Formula & Symmetry & System & Theory & Remark & Result \\
\hline
Hf2ZrVSe8 & P2/m, monoclinic & neutral Hf-site vacancy (site 1 of 2), 24-atom cell & PBEsol+DMFT & - & largest lasting moment of a d shell in the paramagnet 0.563 μB; largest instantaneous moment of a d shell 1.844 μB \\
IrRh3Cu3 & P6_3/m, hexagonal & - & DFT-HSE06 & - & density of states within about 0.4 eV of the Fermi level 0.673 states/eV per atom \\
Ir2Co4Pt & Imm2, orthorhombic & - & DFT-PBEsol & - & longitudinal speed of sound in a polycrystal 5.452 km/s; transverse speed of sound in a polycrystal 3.071 km/s; elastic Debye temperature 442.8 K \\
RbSb & P2_1/c, monoclinic & Si on the Sb site (8-fold site), 1 in 16 & DFT (LDA) & - & net spin moment of the cell 0.984 μB; largest spin moment on one atom 0.470 μB \\
Hf2PtAu(100) surface & P2_1/m, monoclinic & 10.2 Å film & DFT-HSE06 & - & work function 3.9 eV \\
TlHgCl3(100) surface & Pnma, orthorhombic & 9.1 Å film & HISS & - & electron affinity 3.4 eV \\
Hf3S2SeTe3 & P31m, trigonal & - & DFT (LDA) & - & computed band gap 0.0 eV \\
TiAu2Al & - & (110)-oriented slab, about 9 Å thick, with Ga for the outermost Al & DFT-r2SCAN & - & net moment 0.3 μB per atom \\
GaAlNAs & P222_1, orthorhombic & - & r2SCAN+D3(BJ)-ATM & - & density of states within about 0.4 eV of the Fermi level 0.143 states/eV per atom \\
MgRuNiGa & F-43m, cubic & neutral Ni-site vacancy, 32-atom cell, from the pure elements & OFR2 & doubtful: it includes the strain energy of another functional's geometry & defect formation energy 1.1 eV \\
Ba3FeNb2O9 & P-3m1 & - & DFT-HSE06 & - & volume 14 Å³ per atom \\
BaY2S3 & P-3m1, trigonal & - & DFT-r2SCAN & - & density of states within about 0.4 eV of the Fermi level 0.388 states/eV per atom \\
MgLa2TiO6 & P2_1/c, monoclinic & Br on the O site (site 3 of 3), 1 in 24 & DFT-r2SCAN & - & lattice constant a 5.642 Å; lattice constant b 5.743 Å; lattice constant c 9.719 Å; mean distance from the doped site to its 2 nearest neighbours 2.410 Å; change in volume per atom 4.911 % \\
TiSb2P2 & Amm2, orthorhombic & - & rMS-RPBEl & doubtful: the cell and its end members may not have kept one structure & energy of mixing from TiP4 and TiSb4 in the Cmmm structure 35.37 meV/atom \\
Zr2ZnAl & I4/mmm & - & PET-OMat-S (machine-learned potential) & - & bulk modulus 98 GPa \\
WPd2Ag & P4/mmm & Au substituting for Ag, 25% Au & DFT-HSE06 & - & density of states within about 0.4 eV of the Fermi level 0.437 states/eV per atom \\
Zr2TiGa2(100) surface & P4/mbm, tetragonal & 10.5 Å film & DFT-HSE06 & - & net moment 0.5 μB per atom \\
Ge2STe & Cc, monoclinic & neutral S-site vacancy, 32-atom cell, from the pure elements & MACE-MPA-0 (machine-learned potential) & - & defect formation energy 1.2 eV \\
TaMo2S3Se3 & Cm, monoclinic & freestanding sheet, 1 layer & HISS & doubtful & work function 5.9 eV \\
RbLiCl2 & Cmcm, orthorhombic & - & HSEsol & - & computed smallest direct gap 6.368 eV \\
Mg2SnGeN4 & Pmn2_1, orthorhombic & Pb on the Sn site, 1 in 4 & BEEF-vdW & doubtful: it includes the strain energy of another functional's geometry & substitution energy 1.8 eV \\
LuSn2 & Cmcm & (001) surface, 10.6 Å film & DFT-PBEsol & - & surface energy 1.1 J/m² \\
BaAl2S2Se2 & Cccm, orthorhombic & O on the S site, 1 in 8 & DFT-HSE06 & - & lattice constant a 6.021 Å; lattice constant b 11.27 Å; lattice constant c 11.17 Å; mean distance from the doped site to its 2 nearest neighbours 1.768 Å; change in volume per atom -2.039 % \\
Zr3SiN(100) surface & Cmcm, orthorhombic & 5.1 Å film & DFT-r2SCAN & - & density of states within about 0.2 eV of the Fermi level 0.722 states/eV per atom \\